Within harmonic transition-state theory on r²SCAN+rVV10//rev-vdW-DF2, the reaction SiH4* → SiH3* + H* on Mo(110) precovered with 1.7 (CH3)3CN per nm² (1.75 nm² cell) (remark: the same calculation in rev-vdW-DF2 missed its lab check on clean surfaces' barriers; no saddle was found on the path) is found to have a log10(reaction probability per collision from the gas) at 300 °C, site blocking by the layer ignored of 0.0.